r²SCAN run on Zr₂Ta₂CuC₃ [#194], (101̄0)-oriented surface finished: work function φ = 3.82 eV
r²SCAN run on Ho₂In₃ [#83], (121)-oriented surface finished: work function φ = 3.82 eV
r²SCAN run on Sc₃CoAs₂ [#62], (100)-oriented surface, spin-paired calculation finished: work function φ = 3.78 eV
r²SCAN run on Ni2Pd13 [P-1], (113) surface finished: work function φ = 5.06 eV
r²SCAN run on Fe₅BeB₂ [#140], (001)-oriented surface finished: work function φ = 4.57 eV
GGA-PBEsol run on Ti2Mn3Al [P63/mmc], (0001) surface, no spin finished: work function φ = 4.00 eV
r²SCAN run on pyrochlore Lu₂Ge₂O₇, (211)-oriented surface finished: work function φ = 5.33 eV
r²SCAN+rVV10 run on Fe₃Ge [#139], (114)-oriented surface finished: work function φ = 4.58 eV
r²SCAN run on NbO₂ [#88], (110)-oriented surface finished: work function φ = 3.87 eV
r²SCAN run on RhIrAl₂ [#123], (110)-oriented surface finished: work function φ = 5.04 eV
r²SCAN run on FePd [#141], (101)-oriented surface finished: work function φ = 3.95 eV
r²SCAN run on Mn₃Si [#221], (111)-oriented surface finished: work function φ = 4.41 eV
r²SCAN run on MgCuAs [#62], (100)-oriented surface finished: work function φ = 2.57 eV
GGA-PBEsol run on NbV3Cr4Al4 [P-3m1], (01-14) surface finished: work function φ = 4.62 eV
GGA-PBEsol run on YFeCuGe₂ [#11], (011)-oriented surface finished: work function φ = 3.47 eV
r²SCAN run on YFeGeSi [#63], (061)-oriented surface finished: work function φ = 4.00 eV
r²SCAN run on TcNi₂B₂ [#12], (201̄)-oriented surface, spin-paired calculation finished: work function φ = 4.56 eV
r²SCAN run on Nb₂Cr₂C₃ [#166], (011̄8)-oriented surface finished: work function φ = 3.94 eV
r²SCAN run on MnGa [P21], (001) surface finished: work function φ = 3.89 eV
r²SCAN run on TcRu₃ [#59], (012)-oriented surface finished: work function φ = 4.87 eV
r²SCAN run on PrZn₃ [#62], (210)-oriented surface finished: work function φ = 3.38 eV
r²SCAN run on LiRh₂Al [#225], (110)-oriented surface finished: work function φ = 4.41 eV
r²SCAN+rVV10 run on Sc₄As₃ [#139], (110)-oriented surface finished: work function φ = 3.32 eV
r²SCAN run on Ba₃Sn₄Ge₂ [#164], (011̄2)-oriented surface finished: work function φ = 3.35 eV
r²SCAN run on HfN [#194], (112̄0)-oriented surface finished: work function φ = 4.13 eV; vs experimental value: HfN (Fm-3m): work function = 3.7 eV
r²SCAN run on Hf₂Mn₃Al [#166], (011̄5)-oriented surface finished: work function φ = 4.04 eV
r²SCAN run on W₄Si [#87], (310)-oriented surface finished: work function φ = 4.77 eV
r²SCAN run on Sc₄O₅ [#87], (100)-oriented surface finished: work function φ = 2.79 eV
r²SCAN run on Nb₂MnB₄ [#71], (015)-oriented surface finished: work function φ = 4.72 eV
r²SCAN run on TaMnAl [#63], (130)-oriented surface finished: work function φ = 4.20 eV
r²SCAN run on V4Rh [C2/m], (40-1) surface finished: work function φ = 4.76 eV
r²SCAN+rVV10 run on Th₂PaAuAs₂ [#164], (011̄2)-oriented surface finished: work function φ = 3.42 eV